First-principles data

[r²SCAN+SOC] cubic BaFeO3: electronic density of states near the Fermi level (within about 0.2 eV) = 0.138 states/eV per atom, highest spin magnetic moment among all atomic sites = 3.449 Bohr magnetons, max. abs. orbital moment on a single atom = 0.015 Bohr magnetons
[DFT (LDA)] Cu2AgZn (P4/mmm): electronic density of states near the Fermi level (within about 0.2 eV) = 0.278 states/eV per atom
[hybrid DFT (HSE06)] W2RhAl (I4/mmm): electronic density of states near the Fermi level (within about 0.2 eV) = 0.540 states/eV per atom, average band velocity magnitude at E_F = 6.751 10⁵ m/s
[WC] Mo2CuC (P63/mmc), on the lattice of Nb2CuC: electronic density of states near the Fermi level (within about 0.2 eV) = 0.586 states/eV per atom
[hybrid DFT (HSE06)] AuSnSb2 (Cmmm), at 2 GPa (remark: doubtful): electronic density of states near the Fermi level (within about 0.2 eV) = 0.400 states/eV per atom
[HISS] SrAg2P2 (I4/mmm), with the lattice vectors of SrPd2P2: electronic density of states near the Fermi level (within about 0.2 eV) = 0.072 states/eV per atom
[hybrid DFT (HSE06)] CaCu3Ge (P4mm): electronic density of states near the Fermi level (within about 0.2 eV) = 0.305 states/eV per atom
[DFT (r2SCAN)] ZrTiVSi6 (Cm): electronic density of states near the Fermi level (within about 0.2 eV) = 0.479 states/eV per atom
[DFT (r2SCAN)] MnNiO2 (Cmmm) (remark: doubtful): electronic density of states near the Fermi level (within about 0.2 eV) = 0.397 states/eV per atom, spin polarization near the Fermi level = 30.33 %, highest spin magnetic moment among all atomic sites = 4.310 Bohr magnetons
[DFT (r2SCAN)] ZrAg2In (P4mm): electronic density of states near the Fermi level (within about 0.2 eV) = 0.559 states/eV per atom, average band velocity magnitude at E_F = 4.838 10⁵ m/s, Drude plasma energy ħω_p averaged over directions = 4.900 eV, in-plane Drude plasma frequency = 4.834 eV, c-axis Drude plasma frequency = 5.029 eV, bulk resistivity × MFP, directional mean = 12.51 10⁻¹⁶ Ω m²
[DFT-PBEsol] Pt3Rh (Pm-3m), at 6 GPa: electronic density of states near the Fermi level (within about 0.2 eV) = 1.742 states/eV per atom, average band velocity magnitude at E_F = 3.299 10⁵ m/s
[hybrid DFT (HSE06)] In5NAs4 (Imm2): electronic density of states near the Fermi level (within about 0.2 eV) = 0.016 states/eV per atom
[HSEsol] Y2Rh4AlGa3 (Amm2): electronic density of states near the Fermi level (within about 0.2 eV) = 0.392 states/eV per atom
[DFT (LDA)] Ag2IrCuAl2 (F222): electronic density of states near the Fermi level (within about 0.2 eV) = 0.285 states/eV per atom
[hybrid DFT (HSE06)] TaNbGe2Si2 (Amm2): electronic density of states near the Fermi level (within about 0.2 eV) = 0.262 states/eV per atom
[DFT-PBEsol] TiNbMoAl5 (P4/mmm): electronic density of states near the Fermi level (within about 0.2 eV) = 0.641 states/eV per atom, Voigt–Reuss–Hill shear modulus = 64.56 GPa, E_Hill = 167.1 GPa, second-order elastic constant C11 = 184.3 GPa, second-order elastic constant C12 = 146.9 GPa, second-order elastic constant C13 = 87.68 GPa